Computed values

PBEsol gives the (111) surface of YbPb3 (space group Pm-3m) (11.1 Å film) a surface energy per unit area of 0.54 J/m2.
PBEsol gives MgYSc(100) (space group P4/nmm) (6.7 Å film) a surface energy per unit area of 1.12 J/m2.
HSE06 predicts that the (100) surface of LaZnPO (space group P4/nmm) (6.0 Å film) has a surface energy per unit area of 1.01 J/m2.
PBEsol predicts that ordered Ta₁.₅Nb₀.₅Mo(110) (space group P4/mmm) (9.1 Å film) has a surface energy per unit area of 2.77 J/m2.
PBEsol predicts that U₂Co₃Si(101̄0) (space group P6₃/mmc) (4.4 Å film) (remark: doubtful) has a surface energy per unit area of 2.54 J/m2.
HSE06 predicts that ordered Sn₀.₅Ge₀.₅O₂(001) (space group Pmmm) (9.8 Å film) has a surface energy per unit area of 1.13 J/m2.
HSE06 predicts that Ni₂InTe(010) (space group Pbcm) (10.2 Å film) (remark: doubtful: it includes the strain energy of another functional's geometry) has a surface energy per unit area of 0.84 J/m2.
HISS gives the (100) surface of YHf2Zr3N6 (space group C2/m) (20.6 Å film) (remark: doubtful: it includes the strain energy of another functional's geometry) a surface energy per unit area of 1.76 J/m2.
PBEsol predicts that the (110) surface of NbVFe2 (space group P4/mmm) (3.9 Å film) (remark: doubtful) has a surface energy per unit area of 2.76 J/m2.
HSE06 gives the (110) surface of PdNi3B2 (space group Fmm2) (5.6 Å film) (remark: doubtful: it includes the strain energy of another functional's geometry) a surface energy per unit area of 1.98 J/m2.
PET-OMat-S (machine-learned potential) gives La₃NTeSe(110) (space group P2₁/m) (3.8 Å film) a surface energy per unit area of 0.59 J/m2.
LDA predicts that the (110) surface of MgZrPdCu (space group F-43m) (9.1 Å film) (remark: doubtful: it includes the strain energy of another functional's geometry) has a surface energy per unit area of 1.60 J/m2.